cubic BeNi₂Si (Fm-3m, no. 225), hydrogen interstitial / r2SCAN / E_b of one added H atom: -1.41 eV / relaxation volume Ω_rel of an interstitial hydrogen atom: 3.8 Å³ / change in total magnetization of the cell upon insertion of one H atom: 0.00 Bohr magnetons
tetragonal Al₅V₂Ge (P4/mmm, no. 123), hydrogen interstitial / r2SCAN / E_b of one added H atom: -0.77 eV / relaxation volume Ω_rel of an interstitial hydrogen atom: 2.5 Å³ / change in total magnetization of the cell upon insertion of one H atom: 0.00 Bohr magnetons
cubic Ni₁₆Sc₆Si₇ (Fm-3m, no. 225), hydrogen interstitial / r2SCAN / E_b of one added H atom: 1.18 eV / relaxation volume Ω_rel of an interstitial hydrogen atom: -2.3 Å³ / change in total magnetization of the cell upon insertion of one H atom: -0.94 Bohr magnetons
B2 NiGa (Pm-3m), interstitial H / r2SCAN (remark: in a cell of 8 atoms) / E_b of one added H atom: -1.10 eV / relaxation volume Ω_rel of an interstitial hydrogen atom: 4.1 Å³
cubic Cu₂₃Ca₆ (Fm-3m, no. 225), hydrogen interstitial / r2SCAN / E_b of one added H atom: 1.08 eV / relaxation volume Ω_rel of an interstitial hydrogen atom: -4.8 Å³ / change in total magnetization of the cell upon insertion of one H atom: 0.00 Bohr magnetons
Cr4ZrN5 (R-3m), interstitial H / r2SCAN / E_b of one added H atom: -2.16 eV / relaxation volume Ω_rel of an interstitial hydrogen atom: 3.4 Å³ / change in total magnetization of the cell upon insertion of one H atom: 0.39 Bohr magnetons
triclinic Ti₂₆La₄N₃₉ (P-1, no. 2), hydrogen interstitial / r2SCAN / E_b of one added H atom: 1.94 eV / relaxation volume Ω_rel of an interstitial hydrogen atom: -0.5 Å³ / change in total magnetization of the cell upon insertion of one H atom: 0.00 Bohr magnetons
rhombohedral ZrYb₄N₄ (R-3m, no. 166), hydrogen interstitial / r2SCAN / E_b of one added H atom: 0.98 eV / relaxation volume Ω_rel of an interstitial hydrogen atom: -5.8 Å³ / change in total magnetization of the cell upon insertion of one H atom: 0.02 Bohr magnetons